Computed values

Calculations on a Zn atom (neighbours O at 1.89, 2.01, 2.01 and 2.14 Å; nearest metal Zn at 2.72 Å; 2.88 Å from the defect) at interstitial H (charge +1; as a hydroxyl; nearest metals In at 2.6 Å, In at 2.7 Å, In at 2.8 Å, Ga at 2.8 Å and Zn at 2.9 Å) in InGaZnO₄ quenched into the amorphous state at 270 K ps⁻¹ with r²SCAN (remark: not checked against measurements; a learned potential made the glass; includes a lasting rearrangement of the glass; without the cell's charged background, about 0.2 eV higher per unit of positive charge; with the core hole its sign may differ) yield an initial-state Zn 1s binding-energy shift (relative to its element's mean in the defect-free film) of 0.40 eV and an initial-state Zn 1s binding-energy shift (relative to the same atom without the defect) of 0.50 eV.